Simulation summary

With r2SCAN meta-GGA, we obtain for Al-doped diamond (Fd-3m) with [Al] = 2.8×10²¹ cm⁻³ (1.56 at.% on C sites) (neutral dopants arranged periodically, fixed undoped r2SCAN cell, without spin-orbit interaction) (remark: not checked against measurements; its carriers are neither clearly free nor bound; the valence band edge is ill-defined) a calculated mean energy of the majority-spin in-gap impurity band above the valence band maximum of 0.15 eV, a calculated lower edge of the majority-spin in-gap impurity band relative to the VBM of -0.10 eV, a calculated top of the majority-spin in-gap impurity band relative to the VBM of 0.56 eV, an occupancy of the majority-spin in-gap impurity band of 81 %, an Al-projected weight of the in-gap impurity band (majority spin) of 13 % and a contribution from the neighbours of Al to the impurity band in the band gap (majority spin) of 33 %. Calculations on Al-site-doped AlP (F-43m) with 7.6×10²⁰ C atoms per cm³ (3.12% of that sublattice) (neutral dopants arranged periodically, fixed undoped r2SCAN cell, without spin-orbit interaction) with HSE06 on r2SCAN geometries (remark: not checked against measurements) yield a calculated mean energy of the majority-spin in-gap impurity band above the valence band maximum of 1.72 eV, a calculated lower edge of the majority-spin in-gap impurity band relative to the VBM of 1.42 eV, a calculated top of the majority-spin in-gap impurity band relative to the VBM of 1.80 eV, an occupancy of the majority-spin in-gap impurity band of 100 %, a C-projected weight of the in-gap impurity band (majority spin) of 23 % and a contribution from the neighbours of C to the impurity band in the band gap (majority spin) of 39 %.